Simulation summary

orthorhombic V₂TaNbS₈ [Immm] by r2SCAN (remark: doubtful: it includes the strain energy of another functional's geometry) → formation energy -0.94 eV/atom
SnGeSeTe [R3m], (11-20) surface, 4.2 Å film by rev-vdW-DF2 → electron affinity 3.88 eV
tetragonal Zr₂CN [P4/mmm], Hf_Zr center (next to 5 C and 1 N), 8.33% Hf doping by PBEsol → density of states within about 0.4 eV of the Fermi level 0.247 states/eV per atom
ZrTiSe4 [P2/m], sheet, 3 layers by LDA (VWN) (remark: doubtful) → density of states within about 0.2 eV of the Fermi level 0.196 states/eV per atom
eta2-AlCu, V_Al⁰ center (next to 3 Al and 8 Cu), Cu-rich case, periodic cell with 30 atoms by LDA (remark: doubtful: it includes the strain energy of another functional's geometry) → formation energy 1.82 eV
alpha-PbO2-type SnO2 [Pbcn], (001) surface, 10.6 Å film by rigid-ion Morse (force field) → surface energy 2.02 J/m2
α-lead monoxide, sheet, 2 ML by LDA → electron affinity 2.75 eV
orthorhombic NbWSi₄ [Cmmm] by r2SCAN → lattice constant a 4.585 Å, lattice constant b 7.980 Å, lattice constant c 4.584 Å